Simulation summary

compound; symmetry; system; theory; maximum displacement of a host atom from its unrelaxed position [Å]
orthorhombic PdRbCsS2; Imm2, no. 44; Rb_i (q = 0), 35-atom cell; r2SCAN meta-GGA; 1.472
tetragonal MnLiSb; P4/nmm, no. 129; H_i (q = 0), 24-atom cell; r2SCAN meta-GGA; 0.180
hexagonal MoWTa2P4; P-6m2, no. 187; H_i (q = 0), 32-atom cell; r2SCAN meta-GGA; 0.030
monoclinic Gd2Si2O7; C2/m, no. 12; H_i (q = 0), 33-atom cell; DFT (PBEsol); 0.217
Hg2Zn4STe5; Cm; neutral Zn vacancy (site 4 of 4), 36-atom cell; r2SCAN meta-GGA; 0.193
hexagonal InAuMg; P-62m, no. 189; H_i (q = 0), 27-atom cell; r2SCAN meta-GGA; 0.105
monoclinic KRbSe5; Cm, no. 8; Rb_i (q = 0), 28-atom cell; r2SCAN meta-GGA; 2.592
LiSnS2; R-3m; neutral Li interstitial, 28-atom cell; r2SCAN meta-GGA; 0.537